Crystal, Space group, Theory, Result
Ba4CuInBi4, #62, r2SCAN+rVV10, mass density 6.76 g/cm3; signed distance to the hull of all other phases (positive above) 43 meV atom⁻¹; cohesive energy Ec 3.46 eV per atom
CaHfO, #164, DFT (r2SCAN), mass density 7.74 g/cm3; signed distance to the hull of all other phases (positive above) 45 meV atom⁻¹